[r2SCAN on r2SCAN+rVV10 geometries] Pt(111) (clean surface), O atom (bonded to 3 Pt of the surface) of the adsorbed product of the step MoO2Cl2 → MoOCl2* + O*, adsorbate coverage of 0.94 per nm² (remark: the program warned about the relaxation's electronic state; the product may have lower forms): Q_Bader of O (ground state) = -0.71 e, final-state partial charge on O from Bader analysis, including the charge of the core hole = -0.60 e, Bader electron gain ΔN of the adsorbate in response to core ionization (overestimates the transferred charge) = 0.90
[HSE06 (relaxed in HSE06)] an O vacancy in amorphous In-Ga oxide (In:Ga = 1:1), 180-atom sample no. 7 (remark: a learned potential made the glass; not checked against measurements; the RPA puts such levels lower in energy; corrected for the glass's own relaxation): (+2/0) charge transition level below the conduction band minimum, between the most stable site of each charge state = -0.12 eV
[r2SCAN+rVV10] a free-standing (001) film of 2 cation layers cut from monoclinic (P21/c) HfO2, bare (remark: not checked against measurements; it may have no barrier to the lower form; only metastable): average cation Bader charge in cation layer 1 (counted from the surface with the higher vacuum level) = 2.59 e, average cation Bader charge in cation layer 2 (counted from the surface with the higher vacuum level) = 2.56 e
[r2SCAN+rVV10] hydrogenated amorphous silicon-carbon alloy (a-SiC:H) with 42 at.% H (model composition Si40C44H60), one HF molecule, at one cell's bottleneck, in a ring of 9 Si and 9 C atoms, centred 1.58 Å from the nearest atom of the undisturbed glass, closest contact H to H 1.51 Å, at the transition state (remark: the glass is a bond-switching model): molecular Bader charge = -0.08 e, bond distance within the molecule = 0.956 Å, largest single-atom displacement of the glass network = 0.66 Å, E_strain (glass) = 0.46 eV
[TASK] Nb1 S1 (space group P-6m2, No. 187) (remark: not checked against measurements): combined area of the spin-up and spin-down Fermi surfaces = 36.9 Å⁻², average Fermi velocity = 6.52 ×10⁵ m/s, DOS at EF = 0.604 states/(eV atom)
[HSE06 on r2SCAN geometries] Ga-Zn-O in the amorphous phase (Ga:Zn at. ratio 1:1), Zn atom (neighbours O at 1.90, 1.91, 2.05 and 2.07 Å; nearest metal Ga at 2.81 Å; 2.26 Å from the defect) at an O vacancy (charge +1; the missing O was bonded to 1 Ga and 2 Zn; nearest metals Ga at 1.6 Å, Zn at 1.8 Å, Zn at 2.3 Å, Ga at 3.1 Å and Ga at 3.5 Å) (remark: not checked against measurements; a learned potential made the glass; the isotropic part lacks core polarization; this form is never the stable one in HSE06): ⁶⁷Zn isotropic hf coupling = -9.2 MHz, smallest-magnitude principal component of the zinc-67 hyperfine interaction = -8.2 MHz, ⁶⁷Zn HFC tensor principal value of intermediate magnitude = -9.0 MHz, ⁶⁷Zn HFC tensor principal value of greatest magnitude = -10.6 MHz
[r2SCAN-D4//ωB97X-D3(BJ)] gaseous MoCl(CO)2⁺, triplet, cation of: dicarbonylchloromolybdenum (remark: the singlet is spin-contaminated, so the true gap is probably about twice this; a ground state's spin is unsure): relative electronic energy of the singlet (triplet = 0) = 0.26 eV
[r2SCAN+rVV10] bare W(110) slab, tetrakis(ethylmethylamido)hafnium adsorbed, simulation cell cross-section 1.13 nm² (remark: crowded by its periodic images): minimum interatomic distance between Hf of the adsorbed molecule and W of the substrate surface = 3.00 Å, minimum interatomic distance between N of the adsorbed molecule and W of the substrate surface = 2.31 Å, percentage elongation of the most stretched Hf-N bond of the adsorbate = 7 %, total Bader charge of the adsorbed molecule = -0.41 e